First-principles data

Cu₃Mo₂Ni₃ in P6̄m2, no. 187
functional: PET-OMat-S (machine-learned potential)
lowest Γ-point phonon frequency excluding acoustic modes (imaginary reported as negative): 73.27 cm⁻¹

Au₇Cu in I4/mmm, no. 139
functional: SevenNet-l3i5 (machine-learned potential)
lowest Γ-point phonon frequency excluding acoustic modes (imaginary reported as negative): 44.96 cm⁻¹

BaLa2Cu in R-3m
functional: PET-OMat-S (machine-learned potential)
remark: doubtful: it relaxed to a cell whose proportions differ from the given one's by over 8%
lowest Γ-point phonon frequency excluding acoustic modes (imaginary reported as negative): 28.11 cm⁻¹

Co₄Pd₃Ru in Cm, no. 8
functional: PET-OMat-S (machine-learned potential)
lowest Γ-point phonon frequency excluding acoustic modes (imaginary reported as negative): 56.63 cm⁻¹

Ge₄Ni₆SiSn in P6/mmm, no. 191
functional: MACE-MPA-0 (machine-learned potential)
lowest Γ-point phonon frequency excluding acoustic modes (imaginary reported as negative): -85.43 cm⁻¹

Co5NiCu in I4mm
functional: EAM (force field)
lowest Γ-point phonon frequency excluding acoustic modes (imaginary reported as negative): 85.88 cm⁻¹

V3PbC in Cmcm
functional: PET-OMAD-S (machine-learned potential)
lowest Γ-point phonon frequency excluding acoustic modes (imaginary reported as negative): 65.07 cm⁻¹

Pt₃RhSi₄Sr₂ in P4̄m2, no. 115
functional: PET-OMat-S (machine-learned potential)
lowest Γ-point phonon frequency excluding acoustic modes (imaginary reported as negative): 68.22 cm⁻¹